DD-PBE0 gives H at an interstitial site in amorphous In-Ti oxide (In:Ti = 5:1 at. ratio) (number of atoms: 155, sample index: 4, Fermi level: CBM, reference: ½H₂) (remark: a learned potential made the glass; the activation energy is too high, to judge by measurements on In-Ga-Zn oxides) a ΔEf(min) + ΔEm(long-range) for charge state +1 of 0.62 eV.
HSE06 predicts that H interstitial in amorphous InGaZnO₄ (cooling rate 3 K/ps) (number of atoms: 168, sample index: 2, Fermi level: CBM, reference: ½H₂) (remark: a learned potential made the glass; the activation energy is too high, to judge by measurements) has a ΔEf(min) + ΔEm(long-range) for charge state +1 of 0.36 eV.
r²SCAN predicts that hydrogen interstitial (H_i) in a-In-Ga-Zn-O with In:Ga:Zn = 1:2:1 (number of atoms: 171, sample index: 8, Fermi level: CBM, reference: ½H₂) (remark: a learned potential made the glass; the activation energy is too high, to judge by measurements) has a ΔEf(min) + ΔEm(long-range) for charge state +1 of 0.20 eV.